Calculated properties

## lanthanum nickel iridium antimonide (La2Ni4IrSb3) (P-4m2, tetragonal), iridium-193 Mössbauer spectra
r²SCAN results
quadrupole splitting (Ir): 1.23 mm/s
field gradient Vzz (Ir): 7.96 ×10²¹ V/m²
field gradient's asymmetry (Ir): 0.00

## LaPt2AuSi (P4/nmm), 197Au Mössbauer spectrum
r²SCAN results
quadrupole splitting (Au): 0.58 mm/s
field gradient Vzz (Au): 5.45 ×10²¹ V/m²
field gradient's asymmetry (Au): 0.00

## lutetium gold antimonide (Lu3Au3Sb4) (I-43d, cubic), gold-197 Mössbauer spectra
r²SCAN results
quadrupole splitting (Au): 0.22 mm/s
field gradient Vzz (Au): 2.04 ×10²¹ V/m²
field gradient's asymmetry (Au): 0.00

## intermetallic Ca8AgAu2 (Cm, monoclinic), gold-197 Mössbauer spectra
r²SCAN results
quadrupole splitting (Au): -1.13 mm/s
field gradient Vzz (Au): -10.3 ×10²¹ V/m²
field gradient's asymmetry (Au): 0.44